Simulation summary

With detailed balance with unit sticking on r2SCAN+rVV10//rev-vdW-DF2, we obtain for Al(Me-amd)I2 adsorbed on Al/Cu-terminated θ-CuAl2(101) (Me-amd: N,N'-dimethylacetamidinate) (remark: the same calculation in rev-vdW-DF2 missed its lab check on binding energies) a base-10 logarithm of the desorption rate constant in s⁻¹ at 200 °C of -0.2, a base-10 logarithm of the desorption rate constant in s⁻¹ at 300 °C of 3.2 and a base-10 logarithm of the desorption rate constant in s⁻¹ at 400 °C of 5.6.